First-principles data

## gas-phase ion-pair formation e⁻ + Ru(CO)2(tBu-dad) → Ru(CO)(tBu-dad)⁻ + CO⁺ + e⁻, tBu-dad: 1,4-di-tert-butyl-1,4-diazabutadiene
B2GP-PLYP-D3(BJ)//ωB97X-D3(BJ) results
remark: not checked against measurements; a ground state's spin is unsure
0 K thermochemical limit for the reaction: 15.02 eV